First-principles data

Formula & Space group & Case & Functional & Remark & Result \\
\hline
tetragonal H2 Hf2 Pd1 & I4/mmm, tetragonal & r2SCAN lattice parameters and atomic positions & LAK + Boltzmann transport with a constant mean free path & the same calculation in r2SCAN missed its lab check & apparent carrier density from the size of the mean Hall coefficient at 295 K 7.90 ×10²² cm⁻³; Hall mobility at 295 K per nm of mean free path 0.929 cm²/(V s) \\
gas-phase reaction Al(C2H5)Br2 → Al(C2H5)Br + Br & - & - & r²SCAN+rVV10//PBE0-D3(BJ) & not checked against measurements & reaction enthalpy at 298 K 418.7 kJ/mol \\
Al3Lu & Pm-3m & jump of one host Al atom into a neighboring Al vacancy, 2.94 Å jump with fractional vector 0.5, 0, 0.5 & PBEsol + a wind-force scattering model & the same calculation in r2SCAN missed its lab check; its sign is often wrong in transition metals & electron-wind coefficient K, the wind's effective charge times the resistivity (negative if pushed along the electron flow) (current along the jump) -95 μΩ cm \\
the gas-phase dissociative ionization e⁻ + MgEt2 → MgEt + C2H5⁺ + 2 e⁻ & - & - & ωB97M-V//ωB97X-D3(BJ) & not checked against measurements & thermochemical threshold energy at 0 K 10.39 eV \\
HCHO adsorbed on Ni/Si-terminated NiSi(010) (axes b < a < c) & - & - & detailed balance with unit sticking on optB88-vdW//rev-vdW-DF2 & the same calculation in rev-vdW-DF2 missed its lab check on binding energies & log10 of the desorption rate constant in s⁻¹ (200 °C) -7.1; log10 of the desorption rate constant in s⁻¹ (300 °C) -2.9; log10 of the desorption rate constant in s⁻¹ (400 °C) 0.1 \\
H-terminated InN(0001) apart from the reaction site & - & reaction In(CH3)3(g) + NH2* → NH(In(CH3)2)* + CH4(g) (exchange with a surface group; the two bonds swap partners) at a surface In atom, θ_H = 0.75 ML, neighbouring In site occupied by H, cell area 1.30 nm² & r²SCAN+rVV10 & not checked against measurements; a lower path may exist; the surface rearranged as it relaxed & activation barrier (from the adsorbed state) 1.11 eV; transition-state energy (relative to the separated reactants) 0.48 eV; reverse barrier (from the adsorbed products) 2.08 eV; overall barrier (largest rise from any state to a later one, desorption included) 1.11 eV \\
3C-SiC & - & vacancy–N complex (V_C–N_C), 3C polytype, charge 0, spin 1/2, about Cs symmetry, nucleus: Si with 4 C at 1.88 to 1.89 Å, 3.06 Å from the atom with the most spin, mean of 2 alike & r²SCAN on HSE06 geometries & the isotropic part lacks core polarization & isotropic ²⁹Si hyperfine coupling a -18.1 MHz; axial ²⁹Si hyperfine coupling b (A∥ = a + 2b) -2.43 MHz \\
rearranged variant of OH/a-InGaZnO₄ after 6.9 Br-for-OH substitutions per nm² & - & A = 1.16 nm² per surface cell & rev-vdW-DF2//r²SCAN+rVV10 & a rebuilt layer, which a real surface needn't reach; one patch of a glass that a learned potential made & shift of the vacuum level from the unmodified surface (against the potential deep in the slab) 1.16 eV \\
hydrogenated a-Si containing 10 atomic percent hydrogen (represented by H₁₂Si₁₀₈) & - & one HCl molecule & PBE0-D3(BJ) on r²SCAN+rVV10 geometries & not checked against measurements; a learned potential made the glass; for the intact gas, which may also react with the glass & solution energy at the lowest site (from the free gas, negative if bound, median over 5 cells) -0.25 eV \\
CF₃C(O)OC(O)CF₂ + F⁻ channel of DEA to gaseous (CF₃CO)₂O & - & parent molecule: trifluoroacetic anhydride & ωB97M-V//ωB97X-D3(BJ) & not checked against measurements & thermochemical threshold energy at 0 K 1.54 eV \\
freestanding Hf₀.₅Zr₀.₅O₂ membrane with (1̄01) faces and 8 cation layers, derived from the monoclinic P21/c polymorph & - & 3 H₂O adsorbed on each side of the slab per 35 Å² cell, alternating Hf and Zr cation planes & r²SCAN+rVV10 & not checked against measurements; sensitive to the arrangement of H; the k-mesh can miss a band edge & electron affinity (from the bulk band edge, mean of both faces) 2.08 eV \\
c-Si & - & interstitial Zr (Zrᵢ), charge +1, spin 3/2, about Td symmetry, nucleus: Si with 4 Si at 2.34 to 2.36 Å, 4.54 Å from the atom with the most spin, mean of 12 alike & DD-PBE0 on HSE06 geometries & - & net spin on the atom (in its Voronoi cell) 0.014 electrons \\